First-principles data

At the band alignment (HSE06, as a correction to r2SCAN+rVV10) level, Zn$_{2}$AsI(010) (space group Pna2$_{1}$) (against: water) shows a height of the HSE06 conduction band edge above the water reduction level at pH 7 of 0.59 eV, a HSE06 driving force for water oxidation at pH 7 of 0.50 eV and a min(HER margin, OER margin) at pH = 7 from HSE06 of 0.50 eV.

At the band alignment (HSE06, as a correction to r2SCAN+rVV10) level, the (100) face of massicot (lead(II) oxide) shows a height of the HSE06 conduction band edge above the water reduction level at pH 7 of 1.77 eV, a HSE06 driving force for water oxidation at pH 7 of -0.06 eV and a HSE06 limiting driving force for water splitting at pH 7 on the most stable surface of -0.06 eV.

At the band alignment (HSE06, as a correction to r2SCAN+rVV10) level, ordered BaZr$_{0.75}$Ti$_{0.25}$O$_{3}$(100) (space group Im$\bar{3}$m) (remark: from the mean of two faces 2.2 eV apart) shows a height of the HSE06 conduction band edge above the water reduction level at pH 7 of 2.70 eV, a HSE06 driving force for water oxidation at pH 7 of 0.24 eV and a HSE06 limiting driving force for water splitting at pH 7 on the most stable surface of 0.24 eV.

According to band alignment (HSE06, as a correction to r2SCAN+rVV10), Li$_{2}$GeSe$_{2}$S(100) (space group Cmc2$_{1}$) (against: water) has a height of the HSE06 conduction band edge above the water reduction level at pH 7 of 0.65 eV, a HSE06 driving force for water oxidation at pH 7 of 0.91 eV and a HSE06 limiting driving force for water splitting at pH 7 on the most stable surface of 0.65 eV.

At the band alignment (HSE06, as a correction to r2SCAN+rVV10) level, WK$_{2}$S$_{4}$(001) (space group Pnma) (against: water) shows a height of the HSE06 conduction band edge above the water reduction level at pH 7 of 1.08 eV, a HSE06 driving force for water oxidation at pH 7 of 0.23 eV and a HSE06 limiting driving force for water splitting at pH 7 on the most stable surface of 0.23 eV.

According to band alignment (HSE06, as a correction to r2SCAN+rVV10), WKCsS$_{4}$(001) (space group Pnma) (against: water) has a height of the HSE06 conduction band edge above the water reduction level at pH 7 of 1.04 eV, a HSE06 driving force for water oxidation at pH 7 of 0.42 eV and a HSE06 limiting driving force for water splitting at pH 7 on the most stable surface of 0.42 eV.

At the band alignment (HSE06, as a correction to r2SCAN+rVV10) level, InMgLiTe$_{3}$(130) (space group C222$_{1}$) (against: water) shows a height of the HSE06 conduction band edge above the water reduction level at pH 7 of 0.50 eV, a HSE06 driving force for water oxidation at pH 7 of 0.86 eV and a HSE06 limiting driving force for water splitting at pH 7 on the most stable surface of 0.50 eV.

At the band alignment (HSE06, as a correction to r2SCAN+rVV10) level, the (010) surface of AsPS3 (space group P21/c) (against: water) shows a height of the HSE06 conduction band edge above the water reduction level at pH 7 of 0.60 eV, a HSE06 driving force for water oxidation at pH 7 of 1.00 eV and a HSE06 limiting driving force for water splitting at pH 7 on the most stable surface of 0.60 eV.

According to band alignment (HSE06, as a correction to r2SCAN+rVV10), the (001) surface of N2H8ThW6S20Br14 (space group P-1) has a height of the HSE06 conduction band edge above the water reduction level at pH 7 of 1.93 eV, a HSE06 driving force for water oxidation at pH 7 of -0.15 eV and a HSE06 limiting driving force for water splitting at pH 7 on the most stable surface of -0.15 eV.